Compound  Space group  Method  Remark  Crystal density [g/cm³]
BaCoZnP  P4/nmm, no. 129  r2SCAN+rVV10  elastically unstable  5.67
Ti3AgN  Pm-3m, no. 221  r²SCAN  -  6.24